Computed values

Formula, System, Functional, Remark, Result
amorphous indium zinc oxide with an atomic In:Zn ratio of 5:1, "In atom (neighbours O at 2.11, 2.11, 2.17 and 2.22 Å; H at 1.77 Å; nearest metal Zn at 3.18 Å; 1.77 Å from the defect) at an O vacancy holding one H (charge -1; as H on metal; the missing O was bonded to 3 In; nearest metals In at 1.9 Å, In at 2.0 Å, In at 3.4 Å, In at 3.5 Å and Zn at 3.5 Å)", HSE06 on r²SCAN geometries, "such values missed their lab check, which had only other elements; a learned potential made the glass; it may ionize in a larger cell; metals trap two of the electrons, and in HSE06 such forms are almost never as stable as charge +1", quadrupole coupling constant C_Q of ¹¹⁵In -177 MHz; EFG tensor asymmetry 0.67
In2O3 in the amorphous phase, "In atom (neighbours O at 2.06, 2.10, 2.16, 2.16 and 2.31 Å; nearest metal In at 3.13 Å; 2.87 Å from the defect) at interstitial H (charge +1; as a hydroxyl; nearest metals In at 2.6 Å, In at 2.7 Å, In at 2.8 Å, In at 2.9 Å and In at 2.9 Å)", r²SCAN, "such values missed their lab check, which had only other elements; a learned potential made the glass", quadrupole coupling constant C_Q of ¹¹⁵In -311 MHz; EFG tensor asymmetry 0.51
amorphous indium zinc oxide with an atomic In:Zn ratio of 1:1, "In atom (bonded to 5 O; 3.81 Å from the defect) at an O vacancy with one H 2.3 Å away (charge -1; as H on metal; the missing O was bonded to 1 In and 3 Zn; the metals nearest to the vacant site are In at 1.5 Å, Zn at 1.7 Å, Zn at 1.9 Å, Zn at 2.4 Å and Zn at 3.4 Å)", LAK on r²SCAN geometries, "such values missed their lab check, which had only other elements; a learned potential made the glass; it may ionize in a larger cell; metals trap two of the electrons, and in HSE06 such forms are almost never as stable as charge +1", quadrupole coupling constant C_Q of ¹¹⁵In -127 MHz
amorphous phase of In-Ga-Zn-O with 3:1:1 cation stoichiometry, "In atom (bonded to 5 O at 2.10 to 2.26 Å), defect-free, quenched sample 7", r²SCAN, "such values missed their lab check, which had only other elements; a learned potential made the glass", quadrupole coupling constant C_Q of ¹¹⁵In -252 MHz; EFG tensor asymmetry 0.45
amorphous indium gallium oxide with an atomic In:Ga ratio of 3:1, "In atom (bonded to 6 O at 2.09 to 2.23 Å), defect-free, quenched sample 5", r²SCAN, "such values missed their lab check, which had only other elements; a learned potential made the glass", quadrupole coupling constant C_Q of ¹¹⁵In 157 MHz; EFG tensor asymmetry 0.73
amorphous phase of In-Ga-Zn-O with 5:1:6 cation stoichiometry, "In atom (bonded to 5 O at 2.09 to 2.29 Å), defect-free, quenched sample 6", r²SCAN, "such values missed their lab check, which had only other elements; a learned potential made the glass", quadrupole coupling constant C_Q of ¹¹⁵In 207 MHz; EFG tensor asymmetry 0.51
amorphous indium gallium oxide with an atomic In:Ga ratio of 1:1, "In atom (bonded to 5 O; 3.83 Å from the defect) at an O vacancy holding one H (charge -1; as H on metal; the missing O was bonded to 4 In; nearest metals In at 2.0 Å, In at 2.1 Å, In at 2.3 Å, In at 2.4 Å and In at 3.8 Å)", LAK on r²SCAN geometries, "such values missed their lab check, which had only other elements; a learned potential made the glass; it may ionize in a larger cell; metals trap two of the electrons, and in HSE06 such forms are almost never as stable as charge +1", quadrupole coupling constant C_Q of ¹¹⁵In -160 MHz
amorphous phase of In-Ga-Zn-O with 1:1:2 cation stoichiometry, "In atom (bonded to 5 O; 3.64 Å from the defect) at interstitial H (charge -1; as H on metal; nearest metals Ga at 1.7 Å, In at 1.9 Å, Zn at 2.8 Å, Zn at 2.9 Å and Zn at 3.2 Å)", LAK on r²SCAN geometries, "such values missed their lab check, which had only other elements; a learned potential made the glass; usually not the lowest form at this charge", quadrupole coupling constant C_Q of ¹¹⁵In 257 MHz
amorphous indium gallium oxide with an atomic In:Ga ratio of 2:1, "In atom (bonded to 5 O and 1 H; to 6 O without the defect; 2.31 Å from the defect) at an O vacancy holding one H (charge +1; as H on metal; the missing O was bonded to 4 In; nearest metals In at 2.1 Å, In at 2.1 Å, In at 2.4 Å, In at 2.5 Å and Ga at 3.4 Å)", r²SCAN, "such values missed their lab check, which had only other elements; a learned potential made the glass", quadrupole coupling constant C_Q of ¹¹⁵In 213 MHz; EFG tensor asymmetry 0.18
amorphous indium zinc oxide with an atomic In:Zn ratio of 2:1, "In atom (bonded to 5 O; 3.90 Å from the defect) at interstitial H (charge -1; as H on metal; nearest metals Zn at 1.7 Å, In at 2.0 Å, Zn at 2.5 Å, In at 3.1 Å and In at 3.3 Å)", HSE06 on r²SCAN geometries, "such values missed their lab check, which had only other elements; a learned potential made the glass; usually not the lowest form at this charge; includes a lasting rearrangement of the glass", quadrupole coupling constant C_Q of ¹¹⁵In 200 MHz
amorphous phase of In-Ga-Zn-O with 10:1:1 cation stoichiometry, "In atom (bonded to 5 O; to 6 O without the defect; 2.90 Å from the defect) at an O vacancy holding one H (charge +1; as H on metal; the missing O was bonded to 4 In; nearest metals In at 2.1 Å, In at 2.1 Å, In at 2.5 Å, In at 2.9 Å and Zn at 3.7 Å)", LAK on r²SCAN geometries, "such values missed their lab check, which had only other elements; a learned potential made the glass; the sign means little, as η is near 1", quadrupole coupling constant C_Q of ¹¹⁵In -146 MHz
amorphous In-Ga-Zn oxide (In:Ga:Zn = 2:3:1), "In atom (bonded to 5 O; to 6 O without the defect; 3.06 Å from the defect) at interstitial H (charge -1; as a hydroxyl; nearest metals In at 2.6 Å, Ga at 2.8 Å, In at 2.9 Å, Ga at 3.0 Å and In at 3.1 Å)", HSE06 on r²SCAN geometries, "such values missed their lab check, which had only other elements; a learned potential made the glass; metals trap two of the electrons, and in HSE06 such forms are almost never as stable as charge +1; includes a lasting rearrangement of the glass", quadrupole coupling constant C_Q of ¹¹⁵In 253 MHz